First-principles data

crystal	symmetry	system	method	remark	result
Cd2SSe	R-3m, #166	(11-20) face, 7.8 Å thick	r2SCAN meta-GGA	-	mean distance to the closest neighbouring atom 2.589 Å; vertical distance between the film's topmost and bottommost nuclei 6.375 Å; shortest interatomic contact 2.552 Å
Li2Ga2Te3Se	Fmm2, #42	-	DFT (PBEsol)	-	average volume per atom 27.4 Å³/atom
ScNbGa2	P4/mmm	(110) surface, 10.2 Å film	rSCAN	-	WF 3.81 eV
L12 NbRu3	-	-	DFT (PBE)	-	a-axis length 3.893 Å
V2Cl	C222, #21	-	PET-OMAD-S (machine-learned potential)	-	enthalpy of formation -0.24 eV per atom
15R-ZnS	-	(11-20) face, 5.8 Å thick	PET-OMAD-S (machine-learned potential)	-	surface energy γ 0.52 J m⁻²
CsCl-type RuSi	-	neutral Ru vacancy defect (Vac_Ru), 32-site supercell	r2SCAN meta-GGA	doubtful	DOS within ~0.4 eV of E_F 0.189 states/eV per atom
Mg5Pb	P-62m, #189	(10-10) face, 9.6 Å thick	DFT-LDA	doubtful	DOS within ~0.2 eV of E_F 0.416 states/eV per atom
NaLiCl2	P4/mmm, #123	-	DFT (PBE)	-	volumetric mass density 2.041 g/cm³; mean distance to the closest neighbouring atom 2.736 Å; average bond length from Na to its 6 closest atoms 2.737 Å; average bond length from Li to its 6 closest atoms 2.737 Å
TiSiO4	Cmmm	-	DFT (PBEsol)	-	a-axis length 6.239 Å; b 6.294 Å; c-axis lattice parameter 2.786 Å; volumetric mass density 4.249 g/cm³; mean distance to the closest neighbouring atom 1.826 Å; shortest interatomic contact 1.808 Å
gamma-Ge3N4	Fd-3m	In substituting for Ge (4-fold site), 1 in 12	PBE+rVV10L	doubtful: it includes the strain energy of another functional's geometry	substitutional energy 2.08 eV
BaSrHf2O6	Cmmm, #65	substitutional N impurity at the O site (N_O) (site 2 of 3), dopant: N, 16.7%	RPBE	-	total magnetization of the cell 1 μB; highest spin moment of any atom 0.569 μB